First-principles data

TiPt3TeSe7 (space group Cm, monoclinic); r²SCAN+D3(BJ); smallest first-neighbour distance of tellurium 2.640 angstrom; first-shell Te bond distance (max.) 2.884 angstrom
Pt2Ge2TeSe (space group P21, monoclinic); HSE; smallest first-neighbour distance of tellurium 2.611 angstrom; first-shell Te bond distance (max.) 2.639 angstrom